- amorphous InGaZnO4 of low density (5.24 g/cm³), O atom (bonded to 2 In, 1 Ga and 1 Zn; 3.90 Å from the defect) at interstitial H (charge -1; as a hydroxyl; nearest metals Ga at 2.3 Å, Zn at 2.6 Å, Ga at 2.7 Å, Ga at 3.0 Å and In at 3.6 Å): r2SCAN (remark: such values missed their lab check; a learned potential made the glass; metals trap two of the electrons, and in HSE06 such forms are almost never as stable as charge +1) ¹⁷O quadrupole coupling constant (C_Q) -3.22 MHz, quadrupole asymmetry parameter η 0.62